Computed values

According to r2SCAN+rVV10 on r2SCAN geometries, an extra Ni atom in hydrogenated amorphous silicon carbide (SiC:H) with 42% H (charge 0, mean over cells' lowest sites) (remark: not checked against measurements; the glass is a bond-switching model) has a solution energy with bulk nickel as the reference state of 0.87 eV and a solution energy referenced to the isolated Ni atom of -3.98 eV.

According to rev-vdW-DF2//r2SCAN+rVV10, the etch step (*O)3Si(OH) + H2O(g) + H2O(g) → (*O)2Si(OH)2 + *OH + H2O(g) (H2O breaking the Si-O back bond, with a second H2O as the proton's relay) on α-SiO2 (cristobalite) (101) functionalized with 4.9 NH2 groups per nm² (1.63 nm² cell) (remark: r2SCAN+rVV10 missed its lab check on barriers; a lower path may exist; the surface is metastable, as it has a lower form) has a barrier height ΔE‡ above the adsorbed pre-reaction complex of 1.58 eV, an E(TS) − E(separated reactants) of 0.49 eV and a backward activation energy E_a,b (adsorbed products as reference) of 0.28 eV.

At the DFT-r2SCAN level, an O atom (bonded to 3 Ga; 2.82 Å from the defect) at interstitial H (charge -1; as H on metal; nearest metals Ga at 1.6 Å, Ga at 2.0 Å, Ga at 2.5 Å, Ga at 3.1 Å and Zn at 3.4 Å) in amorphous Ga-Zn oxide (Ga:Zn = 2:1) (remark: not checked against measurements; a learned potential made the glass; usually not the lowest form at this charge; without the cell's charged background, about 0.2 eV higher per unit of positive charge; with the core hole its sign may differ) shows an initial-state O 1s core-level binding energy shift relative to the O average in the defect-free film of 1.01 eV and an O 1s BE shift (initial state only, same atom, defective minus pristine) of -0.06 eV.

At the rev-vdW-DF2 level, HCl on Si-terminated NiSi2(111) with 10.4 preadsorbed Si atoms per nm² (1.15 nm² cell) (remark: this method missed its lab check on clean surfaces) shows an adsorption energy (negative values indicate binding) of -0.40 eV and a weakening of adsorption relative to the clean surface (positive if weaker) of -0.21 eV.

According to ωB97M-V//ωB97X-D3(BJ), the gas-phase protolysis AlH(CH3)2 + CH3C(O)OH → AlH(CH3C(O)O)(CH3) + CH4 has a reaction enthalpy ΔH_r (298 K) of -219.6 kJ/mol, a Gibbs free energy of the products relative to the reactants at 100 °C and 1 bar of -201.3 kJ/mol, a Gibbs free energy of the products relative to the reactants at 200 °C and 1 bar of -196.5 kJ/mol, a Gibbs free energy of the products relative to the reactants at 300 °C and 1 bar of -191.7 kJ/mol and a Gibbs free energy of the products relative to the reactants at 400 °C and 1 bar of -186.8 kJ/mol.

According to r2SCAN-D4/SMD//B3LYP-D4 with 12 explicit outer waters, the reaction of [Ge(C2O4)(OH)4]²⁻ with C2H2O4 in water to give [Ge(C2O4)2(OH)2]²⁻ plus 2 H2O (ligand, in any protonation state: oxalate) (remark: not checked against measurements, and ωB97M-V/SMD's mean absolute error on binding constants is 2.5 log units) has a logarithmic equilibrium constant log K at 25 °C of 10.4.

At the RPBE//rev-vdW-DF2 level, Mo((CH3)3CN)2Cl2* → Mo((CH3)3CN)Cl2* + (CH3)3CN* on Mo(110) with 24.0 B nm⁻² preadsorbed (1.75 nm² cell) (remark: an adsorbed state may be short-lived; the barrier may be far too high, as the path may not begin at the reactant's lowest pose; the search may have missed a lower arrangement of the layer) shows an E_TS − E_IS, with the adsorbed reactant as initial state of 1.04 eV.

At the RPBE on r2SCAN+rVV10 geometries level, a single Ta atom on unsupported pristine monolayer hexagonal BN at 4% equibiaxial tensile strain (remark: the same calculation in r2SCAN+rVV10 missed its lab check) shows an E_sheet + E_free atom − E_sheet+atom at the most stable site of 0.35 eV and an energy of the transition state for crossing the sheet, with the free atom as zero of 2.59 eV.